[r2SCAN] Ti3Mo3Ge2Si (P-62m): volume = 15 Å^3/atom